Relaxed structures from a DFT study of these cases:
- interstitial He in TiAl (P4/mmm)
- a neutral Al vacancy in TiAl (P4/mmm)
- He trapped at a vacancy of Al in TiAl (P4/mmm)
- a neutral Ti vacancy in TiAl (P4/mmm)
- He trapped at a vacancy of Ti in TiAl (P4/mmm)
- He migration by the interstitial mechanism in TiAl (P4/mmm)

They can include metastable forms, forms that only their symmetry keeps from distorting, and reference structures, such as a clean host or a free molecule. Many lattices were held, and may come from another functional. Learned potentials proposed many of the starting structures, and made any amorphous part.

A supercell (48 Al, 1 He and 48 Ti atoms), relaxed in r2SCAN:
97
Lattice="0 11.2465 0 -11.2465 0 0 5.6233 5.6233 12.194" pbc="T T T"
Ti 0 0.017 0.021
Ti -8.452 2.811 0.022
Ti -5.623 2.811 0.003
Ti -2.793 2.811 0.022
Ti 0.001 5.605 0.021
Ti 0.001 8.434 0.003
Al -9.734 1.298 1.999
Al -1.512 1.298 1.999
Al -7.014 1.394 2.028
Al -4.232 1.394 2.028
Al -7.014 4.227 2.028
Al -4.232 4.228 2.028
Al -9.735 4.323 1.999
Al -1.512 4.323 1.999
Al -9.829 7.043 2.028
Al -7.026 7.03 2.03
Al -4.219 7.03 2.03
Al -1.416 7.043 2.028
Al -9.829 9.825 2.028
Al -7.026 9.838 2.03
Al -4.219 9.838 2.03
Al -1.416 9.825 2.028
He 0.001 2.81 2.498
Ti -8.442 2.811 4.055
Ti -5.623 2.81 4.061
Ti -2.804 2.81 4.054
Ti -8.425 5.632 4.08
Ti -5.624 5.629 4.076
Ti -2.822 5.632 4.079
Ti 0 5.615 4.055
Ti -8.428 8.433 4.077
Ti -5.623 8.434 4.061
Ti -2.819 8.434 4.077
Ti 0 8.433 4.061
Ti -8.424 11.235 4.08
Ti -5.623 11.238 4.076
Ti -2.822 11.235 4.08
Ti 0 11.253 4.054
Ti 0 2.811 4.213
Al -7.027 4.215 6.1
Al -4.218 4.215 6.1
Al -1.42 4.231 6.115
Al 1.421 4.231 6.116
Al -7.025 7.032 6.108
Al -4.221 7.032 6.108
Al -1.403 7.03 6.1
Al 1.404 7.03 6.1
Al -7.024 9.836 6.108
Al -4.221 9.836 6.108
Al -1.403 9.838 6.1
Al 1.404 9.838 6.1
Al -1.42 12.637 6.115
Al 1.421 12.637 6.115
Al -7.027 12.654 6.1
Al -4.218 12.653 6.1
Ti -5.622 5.62 8.126
Ti -2.812 5.625 8.138
Ti 0.001 5.631 8.133
Ti 2.814 5.625 8.137
Ti -2.808 8.435 8.126
Ti 0.001 8.434 8.132
Ti 2.81 8.434 8.126
Ti -5.622 11.249 8.126
Ti -2.812 11.244 8.137
Ti 0.001 11.238 8.132
Ti 2.814 11.244 8.137
Ti -5.622 14.058 8.132
Ti -2.819 14.058 8.132
Ti 0.001 14.058 8.126
Ti 2.821 14.058 8.133
Ti -5.623 8.434 8.17
Al -1.401 12.656 10.147
Al 1.401 12.656 10.147
Al -1.401 15.458 10.147
Al 1.402 15.458 10.147
Al -4.206 7.017 10.158
Al -1.404 7.035 10.16
Al 1.405 7.035 10.16
Al 4.207 7.017 10.158
Al -1.403 9.833 10.16
Al 1.405 9.833 10.16
Al -4.205 9.851 10.157
Al 4.207 9.851 10.158
Al -4.223 12.653 10.16
Al 4.225 12.653 10.16
Al -4.224 15.461 10.16
Al 4.225 15.461 10.16
Ti -5.622 8.434 12.078
Ti -2.785 11.272 12.161
Ti 0 11.254 12.18
Ti 2.786 11.272 12.162
Ti -2.803 14.057 12.18
Ti 0 14.057 12.183
Ti 2.803 14.058 12.179
Ti -2.785 16.843 12.161
Ti 2.786 16.843 12.161
Ti 0.001 16.86 12.179

A supercell (48 Al, 1 He and 48 Ti atoms), relaxed in r2SCAN:
97
Lattice="0 11.2465 0 -11.2465 0 0 5.6233 5.6233 12.194" pbc="T T T"
Ti -8.445 0.001 0.004
Ti -5.619 2.815 0.001
Ti -2.818 2.815 0.001
Ti -5.619 5.623 0.007
Ti -2.817 5.623 0.007
Ti -5.618 8.431 0.001
Ti -2.817 8.431 0.001
Ti -11.238 11.246 0.004
Ti -5.629 11.246 0.005
Ti -2.807 11.246 0.005
Al -9.841 1.585 1.905
Al -9.841 9.661 1.905
Al -7.046 1.402 2.037
Al -4.218 1.409 2.023
Al -1.391 1.401 2.037
Al -9.841 4.244 2.02
Al -7.036 4.216 2.029
Al -4.218 4.216 2.034
Al -1.401 4.216 2.028
Al -9.842 7.002 2.02
Al -7.035 7.03 2.028
Al -4.217 7.03 2.034
Al -1.4 7.03 2.029
Al -7.046 9.845 2.036
Al -4.218 9.837 2.023
Al -1.39 9.844 2.037
He 1.403 11.247 3.359
Ti -8.426 2.824 4.083
Ti -5.621 2.811 4.061
Ti -2.817 2.811 4.061
Ti -0.012 2.823 4.082
Ti -8.434 5.623 4.071
Ti -5.624 5.623 4.058
Ti -2.813 5.621 4.058
Ti -0.004 5.622 4.071
Ti -8.425 8.423 4.082
Ti -5.621 8.434 4.06
Ti -2.816 8.433 4.062
Ti -0.011 8.422 4.083
Ti -5.583 11.245 4.06
Ti -2.853 11.245 4.061
Ti -8.284 11.248 4.199
Ti -0.153 11.246 4.201
Al -7.022 4.224 6.101
Al -4.219 4.218 6.101
Al -1.415 4.223 6.101
Al 1.405 4.223 6.096
Al -7.022 7.022 6.101
Al -4.218 7.027 6.101
Al -1.414 7.022 6.101
Al 1.405 7.024 6.095
Al -6.989 9.826 6.123
Al -4.218 9.832 6.117
Al -1.448 9.824 6.124
Al 1.406 9.83 6.092
Al -6.989 12.667 6.124
Al -4.218 12.66 6.117
Al -1.448 12.667 6.124
Al 1.405 12.663 6.093
Ti -5.621 5.623 8.138
Ti -2.814 5.623 8.139
Ti -0.001 5.623 8.133
Ti 2.812 5.624 8.133
Ti -5.625 8.428 8.146
Ti -2.811 8.428 8.145
Ti 0.003 8.43 8.118
Ti 2.809 8.431 8.119
Ti -0.001 11.246 8.088
Ti 2.812 11.247 8.088
Ti -5.625 14.064 8.145
Ti -2.811 14.064 8.146
Ti 0.002 14.063 8.118
Ti 2.808 14.063 8.118
Ti -5.616 11.246 8.156
Ti -2.82 11.246 8.157
Al -1.385 9.845 10.148
Al 1.405 9.847 10.149
Al 4.195 9.846 10.149
Al -1.385 12.646 10.149
Al 1.405 12.646 10.149
Al 4.195 12.647 10.148
Al -4.218 7.024 10.165
Al -1.398 7.025 10.16
Al 1.405 7.028 10.161
Al 4.208 7.025 10.16
Al -4.218 9.843 10.151
Al -4.219 12.649 10.151
Al -4.219 15.468 10.165
Al -1.398 15.467 10.16
Al 1.405 15.464 10.161
Al 4.208 15.467 10.159
Ti -5.641 8.462 12.145
Ti -2.796 8.463 12.145
Ti -5.64 14.03 12.145
Ti -2.796 14.03 12.145
Ti -5.635 11.247 12.161
Ti -2.802 11.246 12.161

A supercell (47 Al, 1 He and 48 Ti atoms), relaxed in r2SCAN:
96
Lattice="0 11.2465 0 -11.2465 0 0 5.6233 5.6233 12.194" pbc="T T T"
Ti -11.233 2.82 0.019
Ti -2.823 2.818 0.02
Ti -8.437 5.622 0.012
Ti -5.621 5.622 0.012
Ti -8.434 8.433 0.008
Ti -5.625 8.433 0.007
He -1.417 1.842 1.152
Al -9.829 1.401 2.035
Al -7.029 1.403 2.032
Al -4.23 1.399 2.036
Al -9.845 4.217 2.042
Al -7.029 4.213 2.033
Al -4.213 4.216 2.042
Al -9.844 7.028 2.035
Al -7.029 7.025 2.034
Al -4.215 7.027 2.034
Al -1.406 7.048 2.034
Al -9.838 9.838 2.035
Al -7.029 9.838 2.035
Al -4.22 9.838 2.035
Al -1.407 9.86 2.022
Al -1.405 4.309 2.074
Ti 0.002 11.257 4.048
Ti -8.429 2.809 4.071
Ti -5.63 2.809 4.071
Ti -2.823 2.837 4.075
Ti 0.011 2.837 4.074
Ti -8.433 5.62 4.06
Ti -5.627 5.62 4.06
Ti -2.819 5.646 4.086
Ti 0.006 5.647 4.086
Ti -8.436 8.429 4.058
Ti -5.624 8.428 4.059
Ti -2.813 8.445 4.068
Ti 0 8.446 4.067
Ti -8.434 11.241 4.069
Ti -5.627 11.24 4.071
Ti -2.817 11.254 4.051
Al -7.03 4.217 6.102
Al -4.223 4.222 6.1
Al -1.406 4.23 6.093
Al 1.412 4.223 6.1
Al -7.029 7.024 6.101
Al -4.222 7.035 6.103
Al -1.405 7.044 6.103
Al 1.411 7.035 6.102
Al -7.029 9.834 6.099
Al -4.219 9.842 6.095
Al 1.406 9.843 6.094
Al -1.406 9.85 6.086
Al -7.03 12.646 6.1
Al -4.22 12.651 6.088
Al -1.406 12.66 6.063
Al 1.407 12.652 6.088
Ti -5.622 5.622 8.147
Ti -2.81 5.63 8.127
Ti 0 5.63 8.127
Ti 2.812 5.622 8.148
Ti -5.627 8.43 8.142
Ti -2.812 8.443 8.129
Ti 0.002 8.444 8.129
Ti 2.816 8.431 8.142
Ti -5.622 11.239 8.13
Ti 2.81 11.24 8.13
Ti -2.806 11.253 8.113
Ti -0.005 11.253 8.114
Ti -5.623 14.051 8.128
Ti -2.81 14.057 8.11
Ti -0.002 14.058 8.112
Ti 2.812 14.051 8.128
Al -4.214 7.034 10.169
Al -1.406 7.034 10.159
Al 1.403 7.035 10.169
Al 4.218 7.02 10.191
Al -4.216 9.837 10.163
Al -1.406 9.847 10.161
Al 1.405 9.837 10.164
Al 4.217 9.831 10.17
Al -4.212 12.647 10.158
Al 1.4 12.647 10.158
Al 4.217 12.644 10.159
Al -1.406 12.652 10.16
Al 4.218 15.45 10.163
Al -4.211 15.456 10.155
Al -1.406 15.459 10.155
Al 1.398 15.455 10.153
Ti -2.811 8.438 12.19
Ti 0 8.437 12.191
Ti -5.62 11.245 12.187
Ti 2.809 11.245 12.188
Ti -5.618 14.048 12.187
Ti 2.806 14.048 12.187
Ti -5.584 16.822 12.18
Ti 2.773 16.82 12.178
Ti -2.802 16.862 12.187
Ti -0.009 16.862 12.187

A supercell (47 Al, 1 He and 48 Ti atoms), relaxed in r2SCAN:
96
Lattice="0 11.2465 0 -11.2465 0 0 5.6233 5.6233 12.194" pbc="T T T"
Ti -11.208 2.841 0.012
Ti -2.81 2.81 0.05
Ti -5.625 5.625 0.003
Ti -8.447 8.446 0.002
He -11.234 11.244 0.005
Ti -2.842 11.208 0.011
Al -7.023 1.41 2.031
Al -4.212 1.394 2.019
Ti -1.389 1.389 2.012
Al -9.826 4.231 2.029
Al -7.027 4.221 2.034
Al -4.223 4.223 2.033
Al -1.394 4.212 2.019
Al -9.845 7.038 2.028
Al -7.035 7.035 2.03
Al -4.221 7.027 2.034
Al -1.41 7.023 2.031
Al -9.839 9.839 2.042
Al -7.038 9.845 2.028
Al -4.232 9.826 2.029
Al -9.787 1.446 2.055
Al -1.446 9.788 2.053
Ti -2.804 2.804 4.007
Ti 0.005 2.801 3.999
Ti -2.801 11.242 3.999
Ti -8.406 2.831 4.092
Ti -5.628 2.816 4.065
Ti -8.435 5.633 4.057
Ti -5.63 5.629 4.071
Ti -2.817 5.628 4.065
Ti 0.007 5.632 4.07
Ti -8.431 8.43 4.077
Ti -5.634 8.434 4.057
Ti -2.832 8.407 4.091
Ti -0.001 8.417 4.059
Ti -8.418 11.246 4.059
Ti -5.633 11.238 4.07
Ti 0.018 11.228 4.06
Al -7.027 4.229 6.107
Al -4.214 4.214 6.096
Al -1.402 4.209 6.089
Al 1.404 4.221 6.099
Al -7.03 7.029 6.108
Al -4.23 7.027 6.107
Al -1.404 7.02 6.104
Al 1.41 7.021 6.105
Al -7.021 9.835 6.104
Al -4.222 9.842 6.099
Al -1.407 9.84 6.09
Al 1.409 9.837 6.096
Al -7.02 12.65 6.104
Al -4.209 12.648 6.088
Al -1.403 12.65 6.075
Al 1.407 12.653 6.09
Ti -5.629 5.628 8.128
Ti -2.821 5.617 8.137
Ti 0.001 5.616 8.129
Ti -2.802 8.447 8.112
Ti 0.006 8.436 8.132
Ti 2.808 8.439 8.128
Ti -5.616 11.245 8.128
Ti -0.002 11.249 8.111
Ti 2.812 11.24 8.132
Ti -2.804 11.254 8.138
Ti -2.8 14.047 8.123
Ti 2.8 14.049 8.112
Ti -5.617 14.068 8.137
Ti -0.007 14.051 8.138
Ti 2.823 5.625 8.172
Ti -5.626 8.423 8.172
Al -4.208 15.454 10.149
Al -4.193 7.048 10.154
Al -1.407 7.027 10.154
Al 1.399 7.027 10.169
Al 4.208 7.037 10.195
Al -4.21 9.849 10.161
Al -1.399 9.846 10.156
Al 1.409 9.837 10.162
Al 4.219 9.846 10.169
Al 1.4 12.645 10.156
Al -4.218 12.661 10.161
Al -1.406 12.652 10.162
Al 4.219 12.653 10.154
Al 4.198 15.439 10.155
Al -1.416 15.463 10.161
Al 1.396 15.456 10.161
Ti -2.831 5.631 12.188
Ti -2.78 8.445 12.181
Ti -0.004 8.446 12.19
Ti -5.617 11.27 12.183
Ti -2.801 11.254 12.191
Ti 2.8 11.25 12.19
Ti -0.008 14.047 12.191
Ti 2.801 14.026 12.181
Ti 5.614 14.076 12.188
Ti -0.025 16.863 12.183

A supercell (48 Al, 1 He and 47 Ti atoms), relaxed in r2SCAN:
96
Lattice="0 11.2465 0 -11.2465 0 0 5.6233 5.6233 12.194" pbc="T T T"
Ti -8.455 0.001 -0.001
Ti -5.623 0 -0.001
Ti -2.792 -0.001 -0.001
Ti -11.246 2.791 -0.001
Ti -8.437 2.809 -0.001
Ti -5.623 2.819 0
Ti -2.809 2.808 -0.001
Ti -8.427 5.623 0
Ti -5.624 5.623 0
Ti -2.82 5.623 -0.001
Ti 0 5.622 -0.001
Ti -8.438 8.437 -0.001
Ti -5.623 8.426 0
Ti -2.81 8.437 -0.001
Ti -0.001 8.454 -0.001
Al -9.826 1.421 2.042
Al -7.03 1.405 2.027
Al -4.215 1.405 2.027
Al -1.421 1.42 2.042
Al -9.842 4.216 2.027
Al -7.029 4.218 2.031
Al -4.218 4.217 2.031
Al -1.405 4.215 2.027
Al -9.842 7.031 2.027
Al -7.029 7.029 2.031
Al -4.218 7.028 2.031
Al -1.405 7.03 2.027
Al -9.826 9.826 2.042
Al -7.031 9.841 2.027
Al -4.216 9.841 2.027
Al -1.421 9.825 2.042
Ti 0 2.805 4.043
Ti -0.001 8.44 4.042
Ti -8.441 11.246 4.042
Ti -2.806 11.245 4.042
Ti -8.426 2.821 4.077
Ti -5.624 2.811 4.057
Ti -2.822 2.821 4.078
Ti -8.435 5.622 4.057
Ti -5.624 5.622 4.079
Ti -2.813 5.622 4.058
Ti -0.001 5.622 4.062
Ti -8.426 8.425 4.077
Ti -5.624 8.434 4.057
Ti -2.822 8.424 4.077
Ti -5.624 11.246 4.062
Ti 0 11.246 4.083
Al -7.03 4.217 6.102
Al -4.218 4.217 6.102
Al -1.403 4.221 6.097
Al 1.403 4.22 6.096
Al -7.029 7.028 6.102
Al -4.218 7.029 6.102
Al -1.403 7.026 6.096
Al 1.402 7.025 6.096
Al -7.026 9.844 6.096
Al -4.221 9.843 6.096
Al -1.406 9.84 6.091
Al 1.406 9.841 6.091
Al -7.026 12.649 6.096
Al -4.221 12.648 6.096
Al -1.406 12.652 6.091
Al 1.406 12.652 6.091
Ti -5.623 5.623 8.11
Ti 0 5.623 8.131
Ti -2.802 8.445 8.116
Ti 0 8.435 8.135
Ti 2.802 8.445 8.115
Ti -5.623 11.246 8.131
Ti -2.811 11.246 8.135
Ti 0 11.247 8.114
Ti 2.811 11.246 8.135
Ti -2.802 14.048 8.115
Ti 2.802 14.048 8.116
Ti 0 14.058 8.135
Ti -2.818 5.623 8.151
Ti 2.818 5.623 8.151
Ti -5.623 8.429 8.151
Ti -5.624 14.064 8.151
Al -4.202 7.044 10.15
Al -1.407 7.028 10.165
Al 1.407 7.028 10.165
Al 4.202 7.044 10.15
Al -4.218 9.839 10.165
Al -1.406 9.841 10.161
Al 1.405 9.84 10.162
Al 4.218 9.838 10.165
Al -4.218 12.654 10.165
Al -1.406 12.652 10.162
Al 1.405 12.651 10.161
Al 4.218 12.653 10.165
Al -4.203 15.449 10.151
Al 4.202 15.448 10.151
Al -1.408 15.464 10.165
Al 1.407 15.464 10.165
He 5.623 5.625 12.192
